Computed values

At the HSE06 level, orthorhombic AlB2P2As [Imm2, No. 44] (+1% biaxial strain in the (100) plane, other dimensions held) shows a theoretical band gap of 0.91 eV.
According to B3PW91, hexagonal YFCl2 [P6_3/mmc, No. 194] (on the lattice of YFBr2) has a theoretical smallest direct gap of 6.441 eV.
At the rSCAN level, orthorhombic CGe7 [Pmm2, No. 25] (remark: doubtful: it includes the strain energy of another functional's geometry) shows a formation energy of 0.27 eV/atom.
At the r2SCAN level, SrIn2O4 [Fd-3m] shows a lowest optical phonon at the zone centre (negative if imaginary) of 97.99 cm⁻¹, a mean lattice thermal conductivity at 300 K of 9.680 W/(m K) and a mean lattice thermal conductivity at 300 K with a single isotope of each element of 9.692 W/(m K).